DFT results

At the transition-state theory on r2SCAN+rVV10 level, HfCl4 adsorbed on a full inhibitor layer of dichlorodimethylsilane (bound by SiMe2Cl2 + H* → SiC2H6Cl* + HCl; 2.8 per nm²), less one molecule per cell, on amorphous SiO$_2$ with 4.1 OH/nm² (1.45 nm² cell) (remark: not checked against measurements; one patch of a glass that a learned potential made; the slab has a lower form; with estimated vibrations) shows an Arrhenius E$_a$ for molecular desorption at 250 °C of 0.90 eV, a log10(ν$_{des}$ / s⁻¹) for desorption of the intact molecule at 250 °C of 17.6, a base-10 logarithm of the rate constant for desorption of the intact molecule in s⁻¹ at 150 °C of 6.8, a base-10 logarithm of the rate constant for desorption of the intact molecule in s⁻¹ at 250 °C of 8.9 and a base-10 logarithm of the rate constant for desorption of the intact molecule in s⁻¹ at 350 °C of 10.3.